Simulation summary

* zinc-blende gallium arsenide, complex formed by a B-for-Ga substitution and H in an interstitial position, charge -1: r2SCAN (remark: such values missed their lab check, which had only other elements; one k-point can split like atoms by about 0.3 eV) initial-state Ga 2p binding-energy shift from the perfect crystal (mean over 3 atoms 3.2 Å from the defect's centre) -0.33 eV, initial-state Ga 2p binding-energy shift from the perfect crystal (mean over 4 atoms 4.1 Å from the defect's centre) -0.11 eV, initial-state Ga 2p binding-energy shift from the perfect crystal (mean over 3 atoms 4.9 Å from the defect's centre) -0.45 eV
* tetragonal BaTiO3(001) thin film (space group P4mm) with iridium (001) top and bottom electrodes shorted together, 16 cation planes thick, ending in TiO2 below and BaO above, fcc Ir strained to fit the film, abrupt single-domain model, polarized toward the top interface, planes counted from the interface that the polarization points away from: r2SCAN+rVV10 (remark: not checked against measurements) out-of-plane polar cation-anion offset in cation plane 7 0.16 Å, out-of-plane polar cation-anion offset in cation plane 8 0.15 Å, out-of-plane polar cation-anion offset in cation plane 9 0.16 Å, out-of-plane polar cation-anion offset in cation plane 10 0.15 Å, out-of-plane polar cation-anion offset in cation plane 11 0.16 Å, out-of-plane polar cation-anion offset in cation plane 12 0.15 Å
* clean W(110) surface, C atom (bonded to 2 H and 2 C; C-C 1.52 Å; one of 3 alike) of intact adsorbed HexSH, coverage 0.88 per nm²: r2SCAN on r2SCAN+rVV10 geometries (remark: at best metastable, as a reacted form is lower) Bader charge of C (ground state) 0.05 e, Bader charge of C (with the core hole, counting its charge) -1.06 e, adsorbate's gain of Bader electrons with the core hole (which overstates the charge transfer) 0.37, range of the initial-state C 1s shifts over the like atoms (highest less lowest) 0.17 eV
* the reaction SiFI3* → SiI3* + F* on Ni/Si-terminated NiSi(111): rev-vdW-DF2 (remark: not checked against measurements) reaction energy (each species adsorbed separately) -1.60 eV
* SiMe3(OMe) adsorbed on bare Mo(110), coverage 0.89 per nm², intact: rev-vdW-DF2 shortest bond from adsorbate O to surface Mo 2.34 Å
* fluorinated m-HfO2(-111) with 18.3 F/nm², ligand transfer F* + SiHCl(CH3)2 → Cl* + SiHF(CH3)2, which hands Cl to a top Hf atom (originally bonded to 5 F and 3 O), 1.31 nm² cell: ωB97M-V//r2SCAN+rVV10 (remark: not checked against measurements; the starting site has a lower form; the surface is metastable, as it has a lower form) adsorption energy before reaction (negative if bound) -0.66 eV, reaction energy (from the separated reactants to the adsorbed products, before desorption) 0.44 eV
* gas-phase ion-pair formation e⁻ + Ru(dmae)2 → Ru(dmae)⁺ + dmae⁻ + e⁻, dmae: 2-dimethylaminoethoxo: PBE0-D3(BJ)//ωB97X-D3(BJ) (remark: not checked against measurements; a ground state's spin is unsure) thermochemical threshold energy at 0 K 8.99 eV
* iPr-dad adsorbed on Co/Si-terminated CoSi2(110), iPr-dad: 1,4-diisopropyl-1,4-diazabutadiene: detailed balance with unit sticking on r2SCAN+rVV10//rev-vdW-DF2 (remark: the same calculation in rev-vdW-DF2 missed its lab check on binding energies) log10 of the desorption rate constant in s⁻¹ (200 °C) -12.1, log10 of the desorption rate constant in s⁻¹ (300 °C) -6.5, log10 of the desorption rate constant in s⁻¹ (400 °C) -2.6
* an extra Na atom in amorphous silicon oxycarbide with 9% C and no H, charge +1, Fermi level at mid-gap, mean over cells' lowest sites: HSE06 on r2SCAN geometries (remark: not checked against measurements; the glass is a bond-switching model) solution energy (against a free Na atom) -2.80 eV
* B-Nb2O5 (C2/c), Sn on Nb's site, with the pure elements as reservoirs: HSE06 (remark: a hybrid suits this metal reservoir poorly; not checked against measurements) formation energy with Fermi level in mid gap 5.14 eV, most stable charge with Fermi level in mid gap -1 e, formation energy with Fermi level at valence band top (charge +1) 5.58 eV, formation energy with Fermi level at valence band top (charge 0) 6.21 eV, formation energy with Fermi level at valence band top (charge -1) 7.23 eV
* gas-phase dissociative ionization e⁻ + Si(OMe)2(OtBu) → Si(OMe)(OtBu) + OCH3⁺ (rearranged) + 2 e⁻: B2GP-PLYP-D3(BJ)//ωB97X-D3(BJ) (remark: not checked against measurements) thermochemical threshold energy at 0 K 10.05 eV
* V_O in a-In-Ga-Zn-O (In:Ga:Zn = 5:1:6), 162-atom sample no. 1, Fermi level at the conduction band minimum, against ½O2: HSE06 (remark: a learned potential made the glass; not checked against measurements; the highest saddle's energy is only estimated) lowest formation energy plus long-range migration barrier (charge +2) 2.51 eV
* diamond cubic silicon (No. 227), Cd substitutional, in its lowest form at each charge: HSE06 (remark: the spin is unsure) relaxation volume (charge +1, Fermi level at the valence band top) 11.6 Å³, relaxation volume (charge +1, Fermi level at the conduction band bottom) 8.7 Å³, slope of the formation energy with tensile biaxial strain in the (001) plane (charge +1, Fermi level at the valence band top) -89 meV/%, slope of the formation energy with tensile strain under uniaxial stress along [110] (charge +1, Fermi level at the valence band top) -42 meV/%
* cubic aluminum antimonide (AlSb) (No. 216), 1/2[1-10](111) slip, in the shuffle set, with 2×10²⁰ free holes per cm³: r2SCAN (remark: not checked against measurements) unstable stacking fault energy (also relaxed sideways) 922 mJ/m², fraction of the slip at the energy's maximum (also relaxed sideways) 0.5
* substitutional yttrium at the Hf site in the 180° polarization domain wall lying on (010) in Pca2_1 Hf0.5Zr0.5O2, with the tetragonal pattern reversed and the polar layers in register, which is locally Pbca, cations ordered in planes that alternate along c, charge -1, defect at (0, 0, 0) of the non-polar parent's cell, one defect per 53 Å² of wall, wall moving with oxygen crossing the cation plane: PBEsol on r2SCAN+rVV10 geometries (remark: not checked against measurements) barrier for the same area of wall without the defect 0.729 eV
* Ti-site vacancy at the TiSi2(111) surface (C54, Si-terminated), ideal cut, with a the shortest axis and c the longest: RPBE (remark: the same calculation in r2SCAN missed its lab check on pure metals' adatoms; a lower path may exist; another, rearranged cut of this plane is lower) migration barrier (along [-110]) 2.63 eV, activation energy of diffusion, formation plus migration (along [-110], stoichiometric crystal at 300 °C) 3.58 eV, migration barrier (across [-110]) 2.78 eV, activation energy of diffusion, formation plus migration (across [-110], stoichiometric crystal at 300 °C) 3.73 eV
* an adatom of O on free-standing monolayer TiS3: dielectric-dependent range-separated hybrid r2SCAN (remark: the same atoms are lower as another defect; such values missed their lab check) transition level above valence band (+1/0) 0.47 eV, transition level below conduction band (+1/0) 1.03 eV, transition level relative to the vacuum level (+1/0) -5.55 eV
* single Na atom on unsupported 1H-phase WS2 monolayer with one W atom removed: r2SCAN+rVV10 (remark: this method missed its lab check) binding energy (at its deepest site, against the free atom, positive if bound) 3.06 eV, energy relative to the free atom (at the transition state for passing through) -1.89 eV, energy relative to bulk Na (at its deepest site) -1.92 eV, energy relative to bulk Na (at the transition state for passing through) -0.75 eV, energy relative to an adatom on the pristine sheet (at its deepest site) -2.01 eV, energy relative to an adatom on the pristine sheet (at the transition state for passing through) -0.84 eV
* gaseous SbFCl2, name: dichlorofluoroantimony: binary-encounter-Bethe (BEB) theory on Hartree-Fock orbitals with an ωB97M-V threshold (remark: not checked against measurements) peak total electron-impact ionization cross section 10.4 Å², electron energy at the peak of the ionization cross section 74 eV
* polar orthorhombic (Pca21) HfO2 with Ba on 6.25% of the cation sites and compensating vacancies on 3.12% of the O sites, (001) film at +2% biaxial strain, one quasi-random Hf30Ba2O62 cell: r2SCAN+rVV10 (remark: not checked against measurements) mean static permittivity (at fixed strain) 24.4, static permittivity normal to the film (at fixed strain) 25.5, mean optical permittivity 4.66, static permittivity along the long axis a (at fixed strain) 22.2, static permittivity along b (at fixed strain) 25.5, static permittivity along the polar axis c (at fixed strain) 25.5
* polar orthorhombic (Pca21) HfO2 with Sc on 6.25% of the cation sites and compensating vacancies on 1.56% of the O sites, (001) film at -3% biaxial strain, one quasi-random Hf30Sc2O63 cell, lowest unconstrained path found for polarization reversal in 32 formula units: r2SCAN+rVV10 volume per cation site (at the transition state) 31.96 Å³, computed band gap (at the transition state) 3.96 eV
* Ge(111) covered by 1 ML Cl (one per top Ge atom), etch step (*Ge)2GeCl2 + HCl(g) → (*Ge)GeCl3 + *GeH (HCl breaking the Ge-Ge back bond; once the site has reacted with 1 HCl), 1.25 nm² cell: HSE06-D3(BJ)//r2SCAN+rVV10 (remark: not checked against measurements; includes the strain of a crowded layer) adsorption energy before reaction (negative if bound) -0.18 eV, reaction energy (from the separated reactants to the product, at the best site found) 0.44 eV
* trisilylamine adsorbed on a free monolayer of MoS2, coverage 0.72 per nm², intact: RPBE-D3//r2SCAN+rVV10 (remark: not checked against measurements) adsorption energy (negative if bound) -0.58 eV
* AlBr2Cl on Al-terminated γ-TiAl(110): rev-vdW-DF2 shortest bond from adsorbate Al to surface Ti 2.68 Å, shortest bond from adsorbate Al to surface Al 2.77 Å, shortest bond from adsorbate Br to surface Al 2.69 Å, shortest bond from adsorbate Cl to surface Al 2.37 Å, Al-Br bond length within the adsorbate 2.45 Å, Al-Cl bond length within the adsorbate 2.37 Å